Simulation summary

Crystal  Space group  Functional  Formation energy per atom [eV atom⁻¹]
ScZr2Te4  C2/m  r²SCAN  -1.19